First-principles data

Si grown at 1200 °C and doped with Ga to 10^19.6 cm⁻³ by r2SCAN => log10 of the holes per cm³ 19.60, acceptor level 0.0398 eV, log10 of the solubility per cm³ 20.51, supersaturation -0.433 eV
Ni2Si [P-62m] by r²SCAN => energy of formation -0.53 eV per atom [experiment: Ni2Si (anti-PbCl2 type, low-temperature form, Pnma): formation enthalpy = -132 kJ/mol (298 K)]
Ni₆Mo₂Li [Immm, No. 71] by r²SCAN => energy of formation 0.03 eV per atom
Heusler AlZrPd₂ [Fm3̄m, No. 225] by r²SCAN => density 8.30 g/cm³, energy above competing phases 9 meV/atom, cohesive energy 5.20 eV/atom, states at Fermi level 0.64 per eV per atom
CaCu2 [Imma] by r²SCAN => energy of formation -0.09 eV per atom
AlHF2 [P-1] by r2SCAN+rVV10 => volume 9.8 Å³ per atom
H₂N/H-terminated Si dimer (H₂N–Si–Si–H) by r2SCAN ΔSCF with a full core hole => N 1s shift 0.00 eV, Si 2p shift of the left atom 0.61 eV, Si 2p shift of the right atom 0.25 eV
Rb3TlNb4N8 [P212121] by r²SCAN => energy above competing phases 28 meV/atom